Within HSE06, a Ge dangling bond with three Ge back-bonds in the near-interface region of Ge(110) covered by GeO2 (0.9 Å into the Ge from interface 1) (remark: one site in one model; this method failed its lab check on Si and SiC) is found to have a transition level above valence band of Ge (0/-1) of 0.11 eV, a transition level below conduction band of Ge (0/-1) of 0.56 eV, a transition level above valence band of amorphous GeO2 (0/-1) of 3.30 eV and a transition level below conduction band of amorphous GeO2 (0/-1) of 1.88 eV.